Simulation summary

Compound & Symmetry & Case & Functional & Density of states within about 0.2 eV of the Fermi level [states/eV per atom] \\
\hline
zirconium nitride Zr₂N & P-3m1 & (10-10) slab, 8.5 Å film & DFT-HSE06 & 0.893 \\
LaScAgGa & F-43m & (110) surface, 5.1 Å film & DFT-PBEsol & 1.405 \\